## TiSi (Pnma), point defect Os(Ti), element-rich limits at μ_i = μ_i(pure element) or where a vacancy formation energy reaches zero, other compounds neglected
optB86b-vdW on r2SCAN geometries results
remark: not checked against measurements
solution energy of Os under Ti-rich conditions, relative to bulk Os: 2.13 eV
solution energy of Os under Si-rich conditions, relative to bulk Os: 0.58 eV